Computed values

When neutral tantalum on the antimony site (Ta_Sb) in Ti5TaSb2 (space group P-4m2) (32-atom cell) is calculated with DFT-PBEsol, the mean density of states in a window of roughly ±0.4 eV centred on EF is 1.278 states/eV per atom.
We ran WC on B substituting for C (next to 3 Hf and 3 Nb) in Hf2Nb2Ti3C7 (space group R-3m) (4.76% B) and found that its mean density of states in a window of roughly ±0.4 eV centred on EF is 0.230 states/eV per atom.
When SrLaNiO4 (space group Cmcm) is calculated with r2SCAN+rVV10, the mean density of states in a window of roughly ±0.4 eV centred on EF is 0.157 states/eV per atom.
We ran r2SCAN-L on Pd6Ge2As (space group P31m) and found that its mean density of states in a window of roughly ±0.4 eV centred on EF is 0.265 states/eV per atom.
When Y3Ni8Ag (space group Cm) is calculated with DFT-r2SCAN, the mean density of states in a window of roughly ±0.4 eV centred on EF is 0.800 states/eV per atom.
We ran r2SCAN+rVV10 on 1T-HfTe2 (space group P-3m1) and found that its mean density of states in a window of roughly ±0.4 eV centred on EF is 0.195 states/eV per atom.
We ran PBEsol+SOC on BaSi2 (space group P6/mmm) and found that its mean density of states in a window of roughly ±0.4 eV centred on EF is 0.524 states/eV per atom.
When a nickel-on-gold substitution (Ni_Au) in β-Ti3Au (25% Ni) is calculated with r2SCAN+SOC, the mean density of states in a window of roughly ±0.4 eV centred on EF is 1.061 states/eV per atom.